Computed values

According to MS-B86bl, Y substituting for Sc in Sc2Pd8Te (P4/mmm) (1 in 6) (remark: doubtful: it includes the strain energy of another functional's geometry) has a ΔE_sub of 0.19 eV. According to GGA-PBEsol, a palladium atom occupying a titanium lattice site (PdTi) in anatase TiO2 (I4_1/amd) (1 of 10 replaced) has a ΔE_sub of 9.07 eV. According to MACE-MPA-0 (machine-learned potential), a copper atom occupying an iridium lattice site (CuIr) (site 1 of 2) in NbWIr3Co3 (Amm2) (1 of 12 replaced) has a ΔE_sub of 1.02 eV. At the r²SCAN level, a vanadium atom occupying a titanium lattice site in Ti3AlC (Pm-3m) (1 of 24 replaced) shows a ΔE_sub of 0.77 eV.